{"formula": "In₂Al₂AsBi₃", "sg": "P3m1", "xc": "PET-OMAD-S (machine-learned potential)", "formation energy per atom [eV atom⁻¹]": 0.0}
{"formula": "InAsO₄", "sg": "I4₁/a", "experiment": "InAsO4 (phase not stated): formation enthalpy = -233.8 kcal/mol (298 K)", "xc": "r2SCAN+rVV10", "formation energy per atom [eV atom⁻¹]": -1.7}
{"formula": "AgZnSn", "sg": "P6₃mc", "xc": "HSE06 hybrid DFT", "remark": "doubtful: it includes the strain energy of another functional's geometry", "formation energy per atom [eV atom⁻¹]": 0.1}
{"formula": "Tl₂Ga₂AlSb₅", "sg": "R3m", "xc": "r2SCAN+SOC", "formation energy per atom [eV atom⁻¹]": -0.1}
{"formula": "LaRhIn₂", "sg": "Cmcm", "xc": "DFT-LDA", "remark": "doubtful: it includes the strain energy of another functional's geometry", "formation energy per atom [eV atom⁻¹]": -0.7}
{"formula": "Au2SiTe3", "sg": "Cmc21", "xc": "SCAN+rVV10", "formation energy per atom [eV atom⁻¹]": 0.0}
{"formula": "Hf3Ga", "sg": "Pm-3n", "xc": "HSE06 hybrid DFT", "remark": "doubtful: it includes the strain energy of another functional's geometry", "formation energy per atom [eV atom⁻¹]": -0.2}
{"formula": "PtPdGe₄", "sg": "P4/mmm", "xc": "AM05", "formation energy per atom [eV atom⁻¹]": -0.3}
{"formula": "Ta₂NbSi", "sg": "Ama2", "xc": "HSE06 hybrid DFT", "formation energy per atom [eV atom⁻¹]": -0.4}
{"formula": "In6P5Sb", "sg": "C222", "xc": "vdW-DF2", "remark": "doubtful: it includes the strain energy of another functional's geometry", "formation energy per atom [eV atom⁻¹]": -0.1}
{"formula": "HfV2N", "sg": "P4/nmm", "xc": "optB88-vdW", "remark": "doubtful: it includes the strain energy of another functional's geometry", "formation energy per atom [eV atom⁻¹]": -1.0}
{"formula": "HfNb2Se5Te", "sg": "Cm", "xc": "optB86b-vdW", "remark": "doubtful: it includes the strain energy of another functional's geometry", "formation energy per atom [eV atom⁻¹]": -0.9}
{"formula": "SnGe", "sg": "C2/m", "xc": "DFT-LDA", "formation energy per atom [eV atom⁻¹]": 0.1}
{"formula": "TaCo₃Zn₂", "sg": "P4/mmm", "xc": "DFT (PBEsol)", "formation energy per atom [eV atom⁻¹]": -0.1}
{"formula": "Al₃Au₄Sn", "sg": "Im-3m", "xc": "HSE06 hybrid DFT", "remark": "doubtful: it includes the strain energy of another functional's geometry", "formation energy per atom [eV atom⁻¹]": -0.1}
{"formula": "Au₆ZnCu₂", "sg": "P-1", "xc": "HSE06 hybrid DFT", "formation energy per atom [eV atom⁻¹]": -0.1}